| formula | symmetry | case | theory | remark | result |
|---|---|---|---|---|---|
| chalcopyrite CdSiAs2 | - | palladium atom occupying a cadmium lattice site, 1 out of 10 | HSE06 | - | lattice parameter a 5.927 Å; cell length c 10.78 Å; average distance from the dopant site to its 4 nearest neighbors 2.477 Å; relative change in mean atomic volume -1.373 % |
| wolframite NiWO4 | - | aluminum atom occupying a tungsten lattice site, 25% Al-doped | r²SCAN | not the ground state | lattice parameter a 4.449 Å; unit-cell edge length b 5.504 Å; cell length c 4.883 Å; average distance from the dopant site to its 6 nearest neighbors 1.955 Å; relative change in mean atomic volume -6.000 % |
| bridgmanite (MgSiO3) | - | bismuth atom occupying a magnesium lattice site, 1 out of 8 | HSE06 | - | lattice parameter a 4.977 Å; unit-cell edge length b 6.970 Å; cell length c 4.887 Å; average distance from the dopant site to its 8 nearest neighbors 2.450 Å; relative change in mean atomic volume 4.855 % |
| YNi12 | No. 139 | - | r²SCAN | - | lattice parameter a 8.139 Å; cell length c 4.644 Å |
| Li2RaSnSe4 | No. 121 | - | HSE06 | - | lattice parameter a 7.155 Å; cell length c 8.795 Å; mass density 4.974 g/cm³; average nearest-neighbor distance 2.668 Å; shortest nearest-neighbor distance 2.526 Å |
| ordered In0.25Ga0.75P0.75As0.25 | No. 38 | - | r²SCAN | - | lattice parameter a 3.969 Å; unit-cell edge length b 7.951 Å; cell length c 11.26 Å |
| Ag7Cu2In3 | No. 6 | tin atom occupying an indium lattice site (12-fold site), 1 out of 9 | r²SCAN | doubtful: the cells may differ in a second way, such as a distortion that only some of them made, so their differences needn't come from the stated change | lattice parameter a 4.959 Å; unit-cell edge length b 9.340 Å; cell length c 5.202 Å; average distance from the dopant site to its 12 nearest neighbors 3.015 Å; relative change in mean atomic volume 0.925 % |
| TiTaNbCo9 | No. 99 | - | GGA-PBEsol | - | lattice parameter a 3.571 Å; cell length c 10.69 Å |
| Ni3In | No. 221 | beryllium atom occupying a nickel lattice site, 1 out of 24 | r²SCAN | - | lattice parameter a 3.693 Å; average distance from the dopant site to its 12 nearest neighbors 2.586 Å; relative change in mean atomic volume -0.466 % |
| Mn3Co4Si | No. 139 | nickel atom occupying a manganese lattice site (site 1 of 2), 1 out of 12 | GGA-PBEsol | - | lattice parameter a 3.957 Å; cell length c 11.14 Å; average distance from the dopant site to its 8 nearest neighbors 2.394 Å; relative change in mean atomic volume -0.269 % |
| ordered MoSSe0.5Te0.5 | No. 187 | iodine atom occupying a selenium lattice site, 1 out of 6 | r²SCAN+D3(BJ) | - | lattice parameter a 3.297 Å; cell length c 26.24 Å; average distance from the dopant site to its 3 nearest neighbors 2.810 Å; relative change in mean atomic volume 1.689 % |
| ε-FeSi | P213 | Sc substituting for Fe, 1 in 32 | r²SCAN | doubtful: the cells may be in different spin or electronic states, so their differences needn't come from the stated change | lattice parameter a 4.459 Å; average distance from the dopant site to its 13 nearest neighbors 2.623 Å; relative change in mean atomic volume 3.842 % |